Computed values

Calculations on the (11-20) GeSi8C surface in R3m (5.6 Å thin film) with GGA-PBEsol yield an average distance from each atom to its closest neighbor of 2.219 Å, a height difference between the highest and lowest nuclei in the film of 4.589 Å and a minimum interatomic distance of 1.607 Å. With HSE06+D3, we obtain for a sheet of YZnPS in R-3m (2 layers) an average distance from each atom to its closest neighbor of 2.516 Å, a vertical distance between the top and bottom atoms of 22.00 Å and an average spacing between adjacent layers of 12.55 Å. With HSE06 hybrid DFT, we obtain for the (010) Cu2CdSiS3Se surface in Cm (15.5 Å thin film) an average distance from each atom to its closest neighbor of 2.238 Å, a height difference between the highest and lowest nuclei in the film of 15.56 Å and a minimum interatomic distance of 2.062 Å. With GGA-PBEsol, we obtain for a (110)-oriented slab of Cs2NaTiCl6 (thickness of about 11 Å, with substitution of the outermost Cl by I) an average distance from each atom to its closest neighbor of 2.713 Å, a vertical distance between the top and bottom atoms of 11.42 Å and a nearest-neighbor distance between a substituted site and the rest of the film of 2.679 Å.